When interstitial Mg in ZrO2 in Pca21 (in the growth that favours it most, with chemical potentials relative to the elements of -0.58 eV for Mg) is calculated with r2SCAN with HSE06 band edges (remark: a lower state may be missing; not checked against measurements), the ΔEf(q = +2) with the Fermi energy at the VBM is -4.82 eV, the ΔEf(q = 0) with the Fermi energy at the VBM is 4.46 eV and the formation energy ΔEf with the Fermi level at the center of the bandgap is 0.67 eV.

We ran r2SCAN with HSE06 band edges on O(P) in c-boron phosphide (best-case growth conditions for incorporation, μ_O = -4.06 eV and μ_P = -0.7 eV with the elemental standard states as zero) (remark: a lower state may be missing; not checked against measurements) and found that its ΔEf(q = -1) with the Fermi energy at the VBM is 6.41 eV.

We ran r2SCAN with HSE06 band edges + a polaron self-interaction correction on S on N's site in ScAl7N8 in Cm (an ordered alloy, on the 2a site with 4 Al neighbours at a mean 1.94 Å, in the growth that favours it most, with chemical potentials relative to the elements of -2.97 eV for S and -3.05 eV for N) (remark: the host itself is unstable; the chemical potentials are unsure; not converged with the cell's size; not checked against measurements) and found that its ΔEf(q = 0) with the Fermi energy at the VBM is 3.23 eV.

When Li on Zn's site in wurtzite ZnO in P63mc (in the growth that favours it most, with chemical potentials relative to the elements of -2.48 eV for Li and -2.18 eV for Zn) is calculated with r2SCAN with HSE06 band edges (remark: not checked against measurements), the ΔEf(q = +1) with the Fermi energy at the VBM is 2.36 eV, the ΔEf(q = 0) with the Fermi energy at the VBM is 1.73 eV, the ΔEf(q = -1) with the Fermi energy at the VBM is 2.09 eV and the formation energy ΔEf with the Fermi level at the center of the bandgap is 0.82 eV.

We ran r2SCAN with HSE06 band edges on Fe on Ba's site in rhombohedral BaTiO3 in R3m (in the growth that favours it most, with chemical potentials relative to the elements of 0 eV for Fe and -4.01 eV for Ba) (remark: a lower state may be missing; the defect may not keep this charge in a larger cell; not checked against measurements) and found that its ΔEf(q = -1) with the Fermi energy at the VBM is 5.88 eV.

We ran r2SCAN with HSE06 band edges on Mg(Al) in monoclinic Al7BN8 in Cm (chemically ordered alloy, 4b position with a first shell of 4 N at a mean radius of 1.90 Å, growth most favourable to this defect, μ − μ_element = -0.85 eV for Mg and -2.23 eV for Al) (remark: a lower state may be missing; the host itself is unstable; the chemical potentials are unsure; not checked against measurements) and found that its ΔEf(q = -1) with the Fermi energy at the VBM is 2.98 eV and its formation energy ΔEf with the Fermi level at the center of the bandgap is 0.44 eV.

We ran r2SCAN with HSE06 band edges on As(O) in rhombohedral ordered PbZr0.5Ti0.5O3 in R3m (Wyckoff position 9b, surrounded by 1 zirconium, 1 titanium and 1 lead atoms at 2.19 Å on average, optimal growth conditions for forming this defect, arsenic and oxygen chemical potentials of -0.07 and -2.35 eV relative to the pure elements) (remark: an unsure finite-size correction; not checked against measurements) and found that its ΔEf(q = +5) with the Fermi energy at the VBM is -6.17 eV.

We ran r2SCAN with HSE06 band edges + a polaron self-interaction correction on Mg(i) in o-hafnium oxide in Pca21 (optimal growth conditions for doping, Mg at -0.31 eV on a chemical-potential scale where the pure element is 0) (remark: a lower state may be missing; not checked against measurements) and found that its ΔEf(q = +1) with the Fermi energy at the VBM is 0.14 eV.